r2SCAN predicts that Cu3Cr8SnS16 (No. 160) has a D(EF) of 0.25 per eV per atom.